Simulation summary

Q: What does HSE give for BaZn2O3 [Immm, no. 71] (on the lattice of SrZn2O3)?
A: The mean nearest-neighbour distance is 2.100 Å and the average of the 8 shortest interatomic distances from the Ba site is 2.724 Å.

Task: estimate the GGA-PBEsol result for Nb3C2 [P4/mbm] (on the lattice of Nb3B2).
Answer: mean nearest-neighbour distance 2.317 Å and avg. 1NN shell distance (C site) 2.311 Å

Task: estimate the r²SCAN result for ZrInSi2 [P4/mmm] (on the lattice of ZrInAl2).
Answer: mean nearest-neighbour distance 2.967 Å and average of the 12 shortest interatomic distances from the Si site 2.982 Å

Task: estimate the r²SCAN result for SnGeSi4 [I-4m2, no. 119] (-2.25% biaxial strain in the (001) plane, other dimensions held).
Answer: mean nearest-neighbour distance 2.380 Å, shortest Sn–neighbor distance in the first coordination shell 2.521 Å and d_max from Sn to its first coordination shell 2.521 Å

Task: estimate the r²SCAN result for Ca2AuP [Fm-3m, no. 225] (on the lattice of Ba2AuP).
Answer: mean nearest-neighbour distance 3.411 Å and average of the 8 shortest interatomic distances from the Ca site 3.411 Å

Q: What does r²SCAN give for ordered Ga0.5Al0.5N [Pmmn, no. 59] (-3% biaxial strain in the (100) plane, other dimensions held)?
A: The mean nearest-neighbour distance is 1.997 Å, the shortest N–neighbor distance in the first coordination shell is 1.992 Å and the d_max from N to its first coordination shell is 2.083 Å.

Q: What does r²SCAN give for CsBr2 [C2/m, no. 12] (on the lattice of FrBr2)?
A: The mean nearest-neighbour distance is 3.017 Å and the average of the 9 shortest interatomic distances from the Cs site is 3.875 Å.

Q: What does r²SCAN give for CsPbTlCl6 [P312] (+2% biaxial strain in the (11-20) plane, other dimensions held)?
A: The mean nearest-neighbour distance is 2.761 Å, the shortest Pb–neighbor distance in the first coordination shell is 2.906 Å and the d_max from Pb to its first coordination shell is 2.930 Å.

Task: estimate the r²SCAN result for Ca2SbI [R-3m, no. 166] (on the lattice of Pb2SbI).
Answer: mean nearest-neighbour distance 3.222 Å and average of the 6 shortest interatomic distances from the Ca site 3.332 Å

Q: What does r²SCAN give for LuAg2In [Fm-3m, no. 225] (on the lattice of ScAg2In)?
A: The mean nearest-neighbour distance is 2.918 Å and the average of the 8 shortest interatomic distances from the Lu site is 2.918 Å.

Q: What does HSE give for ScNaTe2 [P-421m, no. 113] (on the lattice of ScAgTe2)?
A: The mean nearest-neighbour distance is 2.851 Å and the average of the 4 shortest interatomic distances from the Na site is 2.830 Å.

Q: What does r²SCAN give for AgCu2Al4 [I4/mmm, no. 139] (on the lattice of RhCu2Al4)?
A: The mean nearest-neighbour distance is 2.542 Å and the average of the 8 shortest interatomic distances from the Ag site is 2.542 Å.